Simulation summary

[r2SCAN-D4//ωB97X-D3(BJ)] ionizing electron–(CF3)2CO collision in the gas phase that yields the CF3CO cation, a neutral CF3 fragment and 2 free electrons, parent molecule: hexafluoroacetone: 0 K thermochemical threshold energy = 11.95 eV
[r2SCAN+rVV10] bare cubic TaN(100), distorted, HfI4 adsorbed, 1.54 nm² supercell (remark: the ideal slab's distortion is peculiar to this cell): dipole moment change per cell upon adsorption (positive end outward = positive) = -0.42 e Å, ΔΦ_ads = 0.35 eV, zero-point energy correction to the adsorption energy = 0.04 eV, ΔS_ads^harm at 250 °C, 1 bar = -213 J/(mol K)
[r2SCAN ΔSCF] amorphous indium gallium zinc oxide with an atomic ratio of In:Ga:Zn = 2:1:3, O atom (of those within 4 Å) whose 1s level changes most at an O vacancy holding one H (charge +1) (remark: not checked against measurements; a learned potential made the glass): 1-sigma scatter of the oxygen 1s core-electron binding energy shift (ΔCEBE) across 6 sites = 0.50 eV
[r2SCAN+rVV10] antiparallel bilayer of SnS2 with its upper layer shifted 5/12 of the cell's long diagonal from AbC CbA stacking, sites lettered from the bottom, anions in capitals, AbC AcB is at 1/3 (remark: not checked against measurements): E − E(AbC AcB) = 9.37 meV per unit cell, perpendicular distance between facing atomic planes of neighbouring layers = 3.142 angstrom, electrostatic potential of the top vacuum region relative to the bottom one = 3.7 mV
[PBEsol ΔSCF on r2SCAN+rVV10 geometries] clean NiSi(010) slab (Miller indices referred to the Pnma cell with b shortest), surface Ni atom (bonded to 5 Si, and to Mg of the adsorbate; 0.1 Å below the adsorbate-free surface's top heavy atom) beside intact adsorbed MgCp2, adsorption density 0.89 nm⁻² (remark: its lab check passed, but had no case like this; the thin slab distorts; the surface is metastable, as it has a lower form; partly dissociated, with a bond stretched by over 18%; its calibration, in a metal, may not carry over; at best metastable, as a reacted form is lower): Ni 2p3/2 binding energy (referenced to the Fermi level, calibrated to one measured line) = 853.12 eV
[detailed balance with unit sticking on optB88-vdW//rev-vdW-DF2] SiH3I adsorbed on the Si/Ti-terminated Ti5Si3(0001) surface (remark: the same calculation in rev-vdW-DF2 missed its lab check on binding energies; the program warned about an electronic state; an adsorbate has partly split): desorption rate constant at 200 °C, log10(k/s⁻¹) = -12.4, desorption rate constant at 300 °C, log10(k/s⁻¹) = -7.3, desorption rate constant at 400 °C, log10(k/s⁻¹) = -3.8
[r2SCAN-D4/SMD//B3LYP-D4 with no outer waters and a literature proton hydration energy] reaction [WO2(C2H4O2)(OH)2(H2O)](aq) ⇌ [WO2(C2H3O2)(OH)2(H2O)]⁻(aq) + H⁺(aq), ligand, in any protonation state: acetate (remark: the same calculation in ωB97M-V/SMD missed its lab check; the method's mean absolute error on like measurements is 4.0 log units): acid dissociation exponent at 25 °C = 1.6
[r2SCAN with HSE06 band edges] zincblende cadmium(II) sulfide (F-43m, no. 216), interstitial N atom (N_i) (remark: a lower state may be missing; such peaks were too low in GaN): emission maximum assuming radiative hole capture by a center of charge 0 = 0.84 eV
[HSE06 on r2SCAN geometries] low-density non-crystalline InGaZnO4 (mass density 4.75 g/cm³), O atom (bonded to 2 In and 1 Zn; 3.74 Å from the defect) at an O vacancy holding one H (charge -1; as H on metal; the missing O was bonded to 1 Ga and 3 Zn; nearest metals Ga at 1.7 Å, Zn at 1.8 Å, Zn at 2.1 Å, Ga at 3.7 Å and In at 3.7 Å) (remark: such values missed their lab check; a learned potential made the glass; it may ionize in a larger cell; metals trap two of the electrons, and in HSE06 such forms are almost never as stable as charge +1): C_Q(¹⁷O) = 5.51 MHz
[r2SCAN+rVV10//rev-vdW-DF2] H2 on Mo(110) with 8.0 preadsorbed O atoms per nm², surface cell area 1.12 nm² (remark: the same calculation in rev-vdW-DF2 missed its lab check on clean surfaces): E_ads (negative if bound) = -0.08 eV
[scalar-relativistic r2SCAN] an isolated pair of neutral K and Ni atoms, lowest electronic state found, relative to the separate atoms (remark: not checked against measurements): E_int at R = 0.5 Å = 1012.7 eV, E_int at R = 0.6 Å = 539.0 eV, E_int at R = 0.7 Å = 293.2 eV, E_int at R = 0.8 Å = 168.5 eV, E_int at R = 0.9 Å = 101.8 eV, E_int at R = 1 Å = 63.23 eV
[harmonic transition-state theory on r2SCAN+rVV10//rev-vdW-DF2] the reaction Ir(acac)* + H* → Ir* + Hacac* on Si-terminated IrSi(011) (axes b < a < c), Hacac: acetylacetone (enol), acac: acetylacetonate (remark: the same calculation in rev-vdW-DF2 missed its lab check on barriers): log10 of the forward rate coefficient in s⁻¹ per surface site at 200 °C, for unit coverages of the reactants = -5.3, log10 of the forward rate coefficient in s⁻¹ per surface site at 300 °C, for unit coverages of the reactants = -2.1, log10 of the forward rate coefficient in s⁻¹ per surface site at 400 °C, for unit coverages of the reactants = 0.2, base-10 logarithm of the per-site reverse rate constant in s⁻¹ at 300 °C and unit coverages = 6.4
[r²SCAN] a-In-Zn-O (cation ratio In:Zn = 1:2), O atom (bonded to 2 In and 1 Zn; to 3 In and 1 Zn without the defect; 2.16 Å from the defect) at an O vacancy (charge +2; the missing O was bonded to 3 In and 2 Zn; nearest metals Zn at 2.2 Å, In at 2.4 Å, In at 2.4 Å, Zn at 2.4 Å and In at 2.6 Å) (remark: such values missed their lab check; a learned potential made the glass): C_Q(¹⁷O) = 4.36 MHz, EFG asymmetry parameter η = 0.65
[r2SCAN-D4//ωB97X-D3(BJ)] dissociative electron capture by gaseous ReBr5 to give ReBr4 + Br⁻ (remark: not checked against measurements): 0 K thermochemical threshold energy = -1.05 eV
[r2SCAN+rVV10] hydroxylated monoclinic ZrO2(-111) with 4.5 bridging OH nm⁻², reaction O-H* + MoCl5 → O-MoCl4* + HCl at a full inhibitor layer of acetic acid (bound by AcOH + OH* → C2H3O2* + H2O; 4.5 per nm²), less one molecule per cell,, 1.33 nm² supercell (remark: an unconfirmed saddle): TS bond length of the reacting H–Cl pair = 2.08 angstrom, TS bond length of the reacting Mo–O pair = 1.96 angstrom, TS bond length of the reacting O–H pair = 1.01 angstrom, TS bond length of the reacting Mo–Cl pair = 3.69 angstrom
[r2SCAN+rVV10] Al0.75Sc0.25N in the flat-layer P6_3/mmc-type hexagonal structure (planarity imposed), 16.7% of cation sites occupied by La, epitaxial constraint: wurtzite-phase (0001), biaxial strain -1%, single quasirandom configuration, Al28Sc12La8N48: effective coordination number (ECN) of Al = 3.5, average length of bonds to Al = 1.860 angstrom, effective coordination number (ECN) of La = 3.6, average length of bonds to La = 2.300 angstrom, effective coordination number (ECN) of Sc = 4.0, average length of bonds to Sc = 2.064 angstrom
[RPBE + transition-state theory with r2SCAN vibrations] Al4Ca (I4/mmm, no. 139), Ca-site vacancy (V_Ca) (remark: the same calculation in r2SCAN missed its lab check on diffusion in compounds; a lower path may exist): base-10 logarithm of the point-defect diffusivity (cm²/s) at 300 °C for migration within the basal plane = -23.0
[r²SCAN] amorphous In-Zn oxide (In:Zn = 1:5), Zn atom (bonded to 4 O at 1.93 to 2.06 Å), defect-free, quenched sample 1 (remark: such values missed their lab check; a learned potential made the glass): ⁶⁷Zn C_Q = 8.2 MHz, EFG asymmetry parameter η = 0.43
[PBEsol ΔSCF on r2SCAN+rVV10 geometries] bare AlN(10-10), surface N atom (bonded to 3 Al, and to C of the adsorbate; level with the adsorbate-free surface's top heavy atom) beside intact adsorbed acetic acid, coverage 1.08 per nm² (remark: its lab check passed, but had no case like this; at best metastable, as a reacted form is lower): N 1s XPS binding energy referred to the vacuum level of the surface before adsorption and calibrated to a single measured peak = 401.78 eV, ΔEB(N 1s) relative to the substrate line = 0.43 eV
[r2SCAN+rVV10] amorphous WO3 surface bearing 4.1 OH groups per square nanometer, a model of the native oxide on W metal, reaction Mo(C6H6)2 → C12H11Mo* + H* (by C-H scission), 1.46 nm² supercell (remark: this method missed its lab check on barriers; a higher saddle may lie on the way; a lower path may exist; an electron probably moves on adsorption; may be too low, as electrons probably enter the slab's coarsely sampled conduction band; one patch of a glass that a learned potential made; the adsorbed molecule is an ion; the path was followed in a higher electronic state): Ea from the adsorbed state = 1.77 eV
[HSE06] diamond-cubic Ge (Fd-3m), vacancy of Ge next to interstitial F, at the measured lattice, charge -2, spin 1/2, about C1 symmetry, nucleus: Ge with 3 Ge at 2.47 to 2.54 Å and 1 F at 2.75 Å, 3.24 Å from the atom with the most spin (remark: probably depends on the cell's size; sensitive to the k-mesh): spin-up minus spin-down electron count in the atom's Voronoi cell = 0.135 electrons, s-orbital spin population in the atom's PAW sphere = 0.050 electrons, spin-up minus spin-down p occupation in the atom's PAW sphere = 0.047 electrons, d-projected spin magnetization within the atom's PAW sphere = 0.001 electrons
[HSE06 on r2SCAN+rVV10 geometries] wurtzite AlN doped with 25% Sc on the cation sites, (0001) film, biaxial strain ε = +2%, one quasi-random cation arrangement in an Al36Sc12N48 cell (remark: this method missed its lab check): theoretical electronic band gap (counting any defect levels) = 4.4 eV
[HSE06 on r2SCAN+rVV10 geometries] t-HfO2 (110) slab in vacuum (P42/nmc, 4 cation layers), indices referred to a 3.6 × 3.6 × 5.2 Å cell, in-plane lattice parameters optimized, as-cut areas used, clean surfaces, symmetry-constrained (remark: not checked against measurements; keeps its phase only while its symmetry is held; the k-mesh can miss a band edge): ionisation energy I (mean of top and bottom faces) = 8.42 eV, mean electron affinity of the two faces = 3.67 eV, theoretical electronic band gap (counting any surface states) = 4.8 eV
[RPBE//rev-vdW-DF2] decomposition of surface-bound CH2C(O)CHC(C)O to surface-bound CH2C(O)CHCC and oxygen adatom on Ru(10-11) (remark: not checked against measurements): ΔE_rxn (species adsorbed separately) = -0.86 eV
[r2SCAN+rVV10] dimerized Si(100) slab (2×1 reconstruction, one terminal H per dimer atom), band of the bend of SiH bonded to three Si (6 modes per cell) at the reacting site before the step Si-H* + Hf(NEtMe)4 → Si-Hf(NEtMe)3* + HNEtMe, cell area 1.2 nm² (remark: not checked against measurements; this method's intensities are noisy on Si and Ge, and weak ones by twofold or more): integrated IR absorption intensity per cell, polarised along the surface normal = 0.4 km/mol
[r2SCAN+rVV10] tetragonal (P42/nmc) ZrO2 with In on 6.25% of the cation sites and compensating vacancies on 1.56% of the O sites, clamped to the polar phase's (001) plane at 0% biaxial strain, in its own lowest orientation, one quasi-random Zr30In2O63 cell: effective coordination number (ECN) of In = 6.0, average length of bonds to In = 2.196 angstrom, effective coordination number (ECN) of Zr = 6.4, average length of bonds to Zr = 2.148 angstrom, effective coordination number (ECN) of O = 3.2, average length of bonds to O = 2.150 angstrom
[B2GP-PLYP-D3(BJ)//ωB97X-D3(BJ)] the gas-phase dissociative electron attachment e⁻ + ZrHCl3 → ZrCl3⁻ + H (remark: not checked against measurements; a ground state's spin is unsure; spin-contaminated): 0 K thermochemical threshold energy = 1.56 eV
[ωB97X-D3(BJ)] the gas-phase reaction Si(CH3)3(NHSi(CH3)3) + Si(OH)(OSiH3)3 → Si(CH3)3(OSi(OSiH3)3) + Si(CH3)3(NH2), second reactant: a molecular model of a lone silanol; surface modeled: silica: entropy change of the reaction at 298 K and 1 bar = -11.3 J/(mol K), ΔZPE of reaction = 1.6 kJ/mol
[HISS] interstitial H near the interface of amorphous Hf0.5Zr0.5O2 on amorphous SiO2, 4.5 Å into the amorphous Hf0.5Zr0.5O2 from interface 1, bonded to 1 O at charge +2, bonded to 1 Hf + 1 Zr at charge -2, Fermi level at the VBM of amorphous Hf0.5Zr0.5O2, against H2 molecules (remark: one site in one model; the H stays a proton, with its electrons on the stack's own atoms; not checked against measurements): defect formation energy E_f for q = 0 = 1.73 eV
[ωB97X-D3(BJ)] gaseous Sn(NHMe)(NEtMe)⁻, doublet, anion of: (ethylmethylamido)(methylamido)tin: Hirshfeld partial charge on tin = -0.18 e, Hirshfeld charge on the methylamido ligand = -0.37 e, Hirshfeld group charge of the methylethylamido (NMeEt) ligand = -0.45 e, Hirshfeld spin on Sn = 0.82, Hirshfeld spin population on the methylamido ligand = 0.08, integrated Hirshfeld spin density on the ethylmethylamido ligand = 0.10
[ωB97M-V//ωB97X-D3(BJ)] gas-phase dissociative electron attachment e⁻ + SiMe2 → SiMe⁻ + CH3 (remark: not checked against measurements): 0 K thermochemical threshold energy = 2.52 eV
[PBEsol ΔSCF on r2SCAN+rVV10 geometries] dried non-crystalline SiO2 with strained, surface-exposed Si and free OH at an areal density of 1.4 nm⁻², S atom (bonded to H and C, and to Si of the surface) of intact adsorbed BuSH, adsorption density 0.69 nm⁻² (remark: its lab check passed, but had no case like this; one small patch, and a learned potential made the glass; the surface is metastable, as it has a lower form): S 2p3/2 XPS binding energy referred to the vacuum level of the surface before adsorption and calibrated to a single measured peak = 170.75 eV